Simulation summary

Formula	Space group	System	Method	Result
KAg2AsO4	I222	-	HSE12s	theoretical smallest direct gap 3.111 eV
MnZn₁₂	Im3̄, #204	same cell size and shape as MnAl₁₂	PBEsol	reflectance at 589 nm 79.84 %; refractive index at 589 nm 2.234; extinction coefficient at 589 nm 5.819; refractive index at 193 nm 0.314; extinction coefficient at 193 nm 1.646